First-principles data

Ti2IrAl3 (space group P63/mmc) by r2SCAN => slope of ln(magnetic moment) vs. ln(volume) 1.97, K 149 GPa
triclinic C10H14Cl2N2O2Pd (space group P-1) by r²SCAN+rVV10 => valence-band separation E_v1 − E_v2 0.08 eV